Calculated properties

DFT-r2SCAN run on In2CrZr2S6 (C2/m) finished: electron occupation of the 5s subshell per indium atom = 1.8, centre of gravity of the occupied In 5s states with respect to the top of the valence band = -4.01 eV, electron occupation of the 5p subshell per indium atom = 1.0, electron occupation of the 3d subshell per chromium atom = 4.7, centre of gravity of the occupied Cr 3d states with respect to the top of the valence band = -2.50 eV, electron occupation of the 4d subshell per zirconium atom = 2.6
DFT-r2SCAN run on AlCaSrZn (F4̄3m, No. 216) finished: electron occupation of the 3d subshell per zinc atom = 10, occupied Zn 3d band center relative to the Fermi level = -7.14 eV, electron occupation of the 3p subshell per aluminum atom = 3.3, occupied Al 3p band center relative to the Fermi level = -0.98 eV
r²SCAN+U+rVV10 run on Cl₈Co₂RbSb (R3̄, No. 148) finished: electron occupation of the 4p subshell per rubidium atom = 6.0, centre of gravity of the occupied Rb 4p states with respect to the top of the valence band = -9.20 eV, electron occupation of the 3d subshell per cobalt atom = 7.2, centre of gravity of the occupied Co 3d states with respect to the top of the valence band = -3.17 eV, electron occupation of the 5s subshell per antimony atom = 2.0, centre of gravity of the occupied Sb 5s states with respect to the top of the valence band = -7.22 eV
r²SCAN+U run on C₂CuK₂O₆ (Fdd2, No. 43) finished: electron occupation of the 3p subshell per potassium atom = 6.0, centre of gravity of the occupied K 3p states with respect to the top of the valence band = -11.56 eV, electron occupation of the 3d subshell per copper atom = 9.2, centre of gravity of the occupied Cu 3d states with respect to the top of the valence band = -3.46 eV, electron occupation of the 2p subshell per carbon atom = 1.4, centre of gravity of the occupied C 2p states with respect to the top of the valence band = -6.03 eV
DFT-r2SCAN run on BaPt2BiAs (P21/m) finished: electron occupation of the 5p subshell per barium atom = 6.0, occupied Ba 5p band center relative to the Fermi level = -13.66 eV, electron occupation of the 5d subshell per platinum atom = 9.1, occupied Pt 5d band center relative to the Fermi level = -3.25 eV, electron occupation of the 6s subshell per bismuth atom = 1.9, occupied Bi 6s band center relative to the Fermi level = -11.12 eV
DFT-r2SCAN run on Ir₄ScY₃ (P4/mmm, No. 123) finished: electron occupation of the 4d subshell per yttrium atom = 2.1, occupied Y 4d band center relative to the Fermi level = -2.86 eV, electron occupation of the 3d subshell per scandium atom = 1.8, occupied Sc 3d band center relative to the Fermi level = -2.80 eV, electron occupation of the 5d subshell per iridium atom = 8.1, occupied Ir 5d band center relative to the Fermi level = -2.62 eV
r²SCAN+rVV10 run on BaBr₄Mg (I4₁/a, No. 88) finished: electron occupation of the 5p subshell per barium atom = 6.0, centre of gravity of the occupied Ba 5p states with respect to the top of the valence band = -11.20 eV, electron occupation of the 4p subshell per bromine atom = 5.8, centre of gravity of the occupied Br 4p states with respect to the top of the valence band = -1.25 eV
r²SCAN+U+rVV10 run on FeVO4 (P-1) finished: electron occupation of the 3d subshell per iron atom = 5.6, centre of gravity of the occupied Fe 3d states with respect to the top of the valence band = -5.68 eV, electron occupation of the 3d subshell per vanadium atom = 2.9, centre of gravity of the occupied V 3d states with respect to the top of the valence band = -3.26 eV, electron occupation of the 2p subshell per oxygen atom = 4.9, centre of gravity of the occupied O 2p states with respect to the top of the valence band = -2.48 eV
DFT-r2SCAN run on In₃IrNb₁₂ (Pmmm, No. 47) finished: electron occupation of the 5p subshell per indium atom = 2.3, occupied In 5p band center relative to the Fermi level = -2.67 eV
DFT-r2SCAN run on Ga₄La₂PdPt₃ (P4̄m2, No. 115) finished: electron occupation of the 5d subshell per platinum atom = 8.9, occupied Pt 5d band center relative to the Fermi level = -3.57 eV, electron occupation of the 4s subshell per gallium atom = 1.2, occupied Ga 4s band center relative to the Fermi level = -6.73 eV, electron occupation of the 4p subshell per gallium atom = 2.1, occupied Ga 4p band center relative to the Fermi level = -3.10 eV
DFT-r2SCAN run on GaNi₄Si₃Y₂ (P4̄m2, No. 115) finished: electron occupation of the 4p subshell per gallium atom = 2.4, occupied Ga 4p band center relative to the Fermi level = -3.67 eV, electron occupation of the 3p subshell per silicon atom = 3.1, occupied Si 3p band center relative to the Fermi level = -3.50 eV
DFT-r2SCAN run on Al₂CoRu (P4/mmm, No. 123) finished: electron occupation of the 3d subshell per cobalt atom = 8.0, occupied Co 3d band center relative to the Fermi level = -1.37 eV, electron occupation of the 4d subshell per ruthenium atom = 7.7, occupied Ru 4d band center relative to the Fermi level = -2.32 eV, electron occupation of the 3p subshell per aluminum atom = 2.1, occupied Al 3p band center relative to the Fermi level = -3.85 eV
DFT-r2SCAN run on La3ScIn12 (P4/mmm) finished: electron occupation of the 5s subshell per indium atom = 1.2, occupied In 5s band center relative to the Fermi level = -5.19 eV, electron occupation of the 5p subshell per indium atom = 1.8, occupied In 5p band center relative to the Fermi level = -2.71 eV
r²SCAN+U run on CsF₁₂Mo₃Rb₂ (R3̄m, No. 166) finished: electron occupation of the 5p subshell per cesium atom = 6.0, centre of gravity of the occupied Cs 5p states with respect to the top of the valence band = -6.68 eV, electron occupation of the 4p subshell per rubidium atom = 6.0, centre of gravity of the occupied Rb 4p states with respect to the top of the valence band = -9.75 eV, electron occupation of the 4d subshell per molybdenum atom = 3.8, centre of gravity of the occupied Mo 4d states with respect to the top of the valence band = -2.78 eV
DFT-r2SCAN run on Ba₃BiPd₈ (R3m, No. 160) finished: electron occupation of the 5p subshell per barium atom = 5.9, occupied Ba 5p band center relative to the Fermi level = -13.37 eV, electron occupation of the 4d subshell per palladium atom = 9.5, occupied Pd 4d band center relative to the Fermi level = -2.39 eV, electron occupation of the 6s subshell per bismuth atom = 1.8, occupied Bi 6s band center relative to the Fermi level = -11.02 eV
DFT-r2SCAN run on Pd6Cu2Ga (Fmmm) finished: electron occupation of the 4p subshell per gallium atom = 2.1, occupied Ga 4p band center relative to the Fermi level = -4.04 eV
DFT-r2SCAN run on Ag₄Al₈La (I4/mmm, No. 139) finished: electron occupation of the 3p subshell per aluminum atom = 2.2, occupied Al 3p band center relative to the Fermi level = -4.07 eV
DFT-r2SCAN run on ordered Mo₂Ga₀.₅Al₀.₅C (P6̄m2, No. 187) finished: electron occupation of the 3p subshell per aluminum atom = 2.1, occupied Al 3p band center relative to the Fermi level = -3.72 eV, electron occupation of the 2p subshell per carbon atom = 3.1, occupied C 2p band center relative to the Fermi level = -5.78 eV
r²SCAN+rVV10 run on Ba2Au2AsP (P-6m2) finished: electron occupation of the 4p subshell per arsenic atom = 4.5, occupied As 4p band center relative to the Fermi level = -3.08 eV, electron occupation of the 3p subshell per phosphorus atom = 4.5, occupied P 3p band center relative to the Fermi level = -3.13 eV
DFT-r2SCAN run on AlCaMgSr (F4̄3m, No. 216) finished: electron occupation of the 3p subshell per aluminum atom = 3.5, occupied Al 3p band center relative to the Fermi level = -1.08 eV
r²SCAN+rVV10 run on SiTe₄Tl₂Zn (I4̄2m, No. 121) finished: electron occupation of the 5s subshell per tellurium atom = 1.8, centre of gravity of the occupied Te 5s states with respect to the top of the valence band = -10.73 eV, electron occupation of the 5p subshell per tellurium atom = 4.4, centre of gravity of the occupied Te 5p states with respect to the top of the valence band = -2.18 eV
DFT-r2SCAN run on AuBaMg₄ (Pmma, No. 51) finished: electron occupation of the 5p subshell per barium atom = 6.0, occupied Ba 5p band center relative to the Fermi level = -14.01 eV, electron occupation of the 5d subshell per gold atom = 9.8, occupied Au 5d band center relative to the Fermi level = -5.15 eV
r²SCAN+rVV10 run on Cs₂HgI₄ (P2₁/m, No. 11) finished: electron occupation of the 5p subshell per cesium atom = 6.0, centre of gravity of the occupied Cs 5p states with respect to the top of the valence band = -7.56 eV, electron occupation of the 5d subshell per mercury atom = 10, centre of gravity of the occupied Hg 5d states with respect to the top of the valence band = -6.15 eV, electron occupation of the 5p subshell per iodine atom = 5.6, centre of gravity of the occupied I 5p states with respect to the top of the valence band = -1.23 eV
DFT-r2SCAN run on ThSiO4 (I41/amd) finished: electron occupation of the 6d subshell per thorium atom = 1.3, centre of gravity of the occupied Th 6d states with respect to the top of the valence band = -2.97 eV, electron occupation of the 5f subshell per thorium atom = 0.6, centre of gravity of the occupied Th 5f states with respect to the top of the valence band = -1.91 eV, electron occupation of the 3p subshell per silicon atom = 0.8, centre of gravity of the occupied Si 3p states with respect to the top of the valence band = -3.75 eV
DFT-r2SCAN run on ZnTiO3 (P-1) finished: electron occupation of the 3d subshell per zinc atom = 9.9, centre of gravity of the occupied Zn 3d states with respect to the top of the valence band = -4.15 eV, electron occupation of the 3d subshell per titanium atom = 2.0, centre of gravity of the occupied Ti 3d states with respect to the top of the valence band = -2.81 eV, electron occupation of the 2p subshell per oxygen atom = 5.0, centre of gravity of the occupied O 2p states with respect to the top of the valence band = -2.21 eV
r²SCAN+rVV10 run on C₃₅H₂₇N₃O₂ (C2, No. 5) finished: electron occupation of the 2p subshell per carbon atom = 2.8, centre of gravity of the occupied C 2p states with respect to the top of the valence band = -4.27 eV, electron occupation of the 1s subshell per hydrogen atom = 0.7, centre of gravity of the occupied H 1s states with respect to the top of the valence band = -5.16 eV, electron occupation of the 2p subshell per oxygen atom = 4.3, centre of gravity of the occupied O 2p states with respect to the top of the valence band = -4.44 eV
DFT-r2SCAN run on AuIn₄Ni (P4/mmm, No. 123) finished: electron occupation of the 5p subshell per indium atom = 2.1, occupied In 5p band center relative to the Fermi level = -3.46 eV
DFT-r2SCAN run on Pd3AuB (C2/m) finished: electron occupation of the 4d subshell per palladium atom = 9.2, occupied Pd 4d band center relative to the Fermi level = -3.21 eV, electron occupation of the 5d subshell per gold atom = 9.7, occupied Au 5d band center relative to the Fermi level = -3.88 eV, electron occupation of the 2p subshell per boron atom = 2.2, occupied B 2p band center relative to the Fermi level = -4.80 eV
DFT-r2SCAN run on LaNiZn (P-62m) finished: electron occupation of the 5d subshell per lanthanum atom = 2.6, occupied La 5d band center relative to the Fermi level = -2.14 eV, electron occupation of the 4f subshell per lanthanum atom = 0.2, occupied La 4f band center relative to the Fermi level = -1.42 eV, electron occupation of the 3d subshell per nickel atom = 8.9, occupied Ni 3d band center relative to the Fermi level = -1.76 eV
r²SCAN+rVV10 run on C4H8BF4LiO (P21/c) finished: electron occupation of the 2p subshell per oxygen atom = 4.4, centre of gravity of the occupied O 2p states with respect to the top of the valence band = -3.16 eV, electron occupation of the 2p subshell per fluorine atom = 5.6, centre of gravity of the occupied F 2p states with respect to the top of the valence band = -4.70 eV
r²SCAN+U+rVV10 run on TiBrCl2 (Amm2) finished: electron occupation of the 3d subshell per titanium atom = 2.5, centre of gravity of the occupied Ti 3d states with respect to the top of the valence band = -2.71 eV, electron occupation of the 4p subshell per bromine atom = 5.3, centre of gravity of the occupied Br 4p states with respect to the top of the valence band = -2.67 eV, electron occupation of the 3p subshell per chlorine atom = 5.4, centre of gravity of the occupied Cl 3p states with respect to the top of the valence band = -3.41 eV
DFT-r2SCAN run on Zn12InGa7 (R-3m) finished: electron occupation of the 4s subshell per gallium atom = 1.5, occupied Ga 4s band center relative to the Fermi level = -6.05 eV, electron occupation of the 4p subshell per gallium atom = 2.7, occupied Ga 4p band center relative to the Fermi level = -3.95 eV